an As vacancy near the interface of HfO2 on In-terminated InAs(001), 1.9 Å into the InAs from interface 1, the upper cation-terminated (001) face of InAs against HfO2, at a site bonded to 4 In by HSE06 (remark: one site in one model; one charge is only metastable; includes a wider rearrangement of the stack; not converged with the cell's size; this method missed its lab check; includes rebonding) => vertical charge transition level above the InAs VBM (charge -2 → -1) 0.51 eV, relaxation energy after the vertical transition from charge -2 to -1 0.73 eV, ΔQ (-1/-2) 17.1 amu^½ Å